Computed values

Compound; Space group; Case; Functional; Result
BiYTe₃; No. 70; (011) surface plane; r²SCAN; specific surface energy 0.29 J/m^2
GaCsBr₄; No. 62; -; r²SCAN; "ρ_calc 3.71 g/cm³; decomposition energy (negative if stable) -124 meV atom⁻¹; cohesive energy (E_coh) 2.90 eV atom⁻¹"
Be₃CaO₄; No. 190; -; TASK; calculated band gap 6.24 eV
MgPo; F-43m; temperature: 300; r2SCAN+rVV10; "lattice thermal conductivity along the most conductive direction at 300 K (BTE, r2SCAN) 8.19 W m⁻¹ K⁻¹; direction-averaged phonon thermal conductivity of the isotopically pure crystal at 300 K from the Boltzmann transport equation with r2SCAN 8.20 W m⁻¹ K⁻¹; four-phonon scattering fraction for heat-carrying modes at 300 K from the Boltzmann transport equation with r2SCAN 25.4 %; thermal-conductivity-weighted median phonon mean free path at 300 K from r2SCAN BTE calculations 341.4 nm; κ_lat along the a axis at 300 K from the phonon Boltzmann equation in r2SCAN 8.19 W m⁻¹ K⁻¹; κ_L along b at 300 K (r2SCAN, phonon BTE) 8.19 W m⁻¹ K⁻¹"
GeTe4; I-42d; -; r2SCAN+rVV10; K_0 16 GPa
SnNb₁₂Ge₃; No. 167; -; r²SCAN; V/N 17.5 Å3/atom
Ba₃P₂O₈; No. 166; temperature: 300; HSE; "largest principal value of the lattice thermal conductivity tensor at 300 K (HSE06) 1.66 W m⁻¹ K⁻¹; orientation-averaged phonon thermal conductivity at 300 K excluding phonon-isotope scattering (BTE with the HSE06 hybrid functional) 1.44 W m⁻¹ K⁻¹; relative weight of the four-phonon channel in the scattering of phonons that carry heat, from HSE06-based Boltzmann transport at 300 K 22.8 %; HSE06 BTE mean free path Λ_50 at 50% thermal conductivity accumulation at 300 K 5.7 nm; phonon thermal conductivity along a at 300 K from the BTE with HSE06 force constants 1.32 W m⁻¹ K⁻¹; HSE06 phonon thermal conductivity in the b direction at 300 K from Boltzmann transport theory 1.32 W m⁻¹ K⁻¹"
NiK₂F₅; No. 123; -; r2SCAN+U; "wavenumber of the softest optical mode at Γ across the two spin configurations 93 cm⁻¹; zone-center phonon frequency shift due to spin-phonon coupling 49 cm⁻¹"